DFT results

Formula	Symmetry	Method	Density [g/cm³]	Energy above competing phases [meV/atom]	Cohesive energy [eV/atom]	States at Fermi level [per eV per atom]
NaAlGe	P4/nmm	r2SCAN	3.22	-120	3.11	0.10